Computed values

| Compound | Symmetry | Method | ε′(633 nm) | ε2 at 633 nm |
|---|---|---|---|---|
| MnPd4PtAs | P4/mmm | DFT-r2SCAN | -5.6 | 26 |
| Sc5Ir2 intermetallic | #15 | DFT-r2SCAN | 1.8 | 18 |
| Y3Pd2Ag | P4/mmm | DFT-r2SCAN | -6.0 | 7.4 |
| Sr4Pd3Cu intermetallic | #25 | DFT-r2SCAN | -1.5 | 12 |
| Zr3Ru4Al intermetallic | #47 | DFT-r2SCAN | 12 | 20 |
| rhodium titanium antimonide (Rh2TiSb) | #139 | DFT-r2SCAN | 9.9 | 23 |
| Nb2InC (niobium indium carbide) | #166 | DFT-r2SCAN | 4.6 | 16 |
| ordered Mg1.5Zn3.5Ga | #166 | DFT-r2SCAN | -27 | 30 |
| NiSbO4 | #109 | r²SCAN+U | -0.61 | 3.5 |
| neptunium ruthenium silicide (NpRu2Si2) | #139 | DFT-r2SCAN | 5.9 | 18 |
| TaZnAl intermetallic | #38 | DFT-r2SCAN | 4.3 | 24 |
| MgPdPt intermetallic | #194 | DFT-r2SCAN | -2.9 | 19 |
| rubidium barium bismuth oxide (Rb2BaBi2O7) | #139 | DFT-r2SCAN | 4.6 | 1.1 |
| nickel palladium fluoride (NiPdF2) | #166 | r²SCAN+U+rVV10 | -2.1 | 4.3 |
| Rh2In2Sn intermetallic | #127 | DFT-r2SCAN | -1.9 | 19 |
| ZrIn2Al intermetallic | #123 | DFT-r2SCAN | 1.2 | 20 |